DFT results

We ran HISS on a •Si≡O_3 centre near the polar-face 4H-SiC/SiO2 interface (4.6 Å into the amorphous SiO2 from interface 1, the Si face, (0001), of 4H-SiC against SiO2, total charge 0, reaction: Si• + H2S → Si-SH + H) (remark: one path at one site in one model; an end point may not be fully relaxed; not checked against measurements) and found that its energy of the transition state relative to the neutral dangling bond alone and H2S in the gas is 0.60 eV and its energy of the final state relative to the neutral dangling bond alone and H2S in the gas is 0.44 eV.